Compound; Space group; Theory; Volume [Å³/atom]
SrMg2S3; P-3m1; DFT (LDA); 19.7
CaSrGe2Se4; P2/m; PET-OMat-S (machine-learned potential); 26.2